DFT results

Zr3Pt2NiGe3 (zirconium platinum nickel germanide) in Imm2 / LDA / theoretical band gap: 0.84 eV
intermetallic MgSc4Ag5 in P4/mmm, neutral v_Ag (site 2 of 3), cell size N_atoms = 40 / r2SCAN / electronic DOS in a window of about ±0.4 eV centered on the Fermi energy: 0.790 states/eV per atom
MgY2AlN (magnesium yttrium aluminum nitride) in P4/mmm, neutral Mg_Y, cell size N_atoms = 40 / PBEsol / electronic DOS in a window of about ±0.4 eV centered on the Fermi energy: 0.291 states/eV per atom
intermetallic TaPd3 in P21/m / TM / electronic DOS in a window of about ±0.4 eV centered on the Fermi energy: 0.443 states/eV per atom
N2OTi6 in P-31m, neutral v_Ti, 27-atom supercell, referenced to the pure elements / PET-OMAD-S (machine-learned potential) / E_f: 3.08 eV
ZrI2, S substituting for I (site 1 of 2) in a sheet, 1 in 24 / r2SCAN (remark: doubtful) / ionisation energy: 4.19 eV
AuClFrI2(100) slab in I4/mmm, 8.1 Å slab / r2SCAN / ionisation energy: 6.09 eV
InGa2AlSb4 in I-4 / HSE03 / theoretical maximum gap around the Fermi energy: 0.800 eV / theoretical electronic gap between occupied and empty levels: 0.800 eV